Computed values

Zr5CN4 in Immm / DFT (PBEsol) / lowest zone-centre optic mode frequency (negative when imaginary) 137.1 cm⁻¹
IrNa2O4(001) in #12, 5.2-Å-thick slab / r2SCAN meta-GGA / mean nearest-neighbour (NN) spacing 2.014 Å / slab thickness d between the centres of the outermost atoms 3.277 Å / shortest nearest-neighbor distance 1.825 Å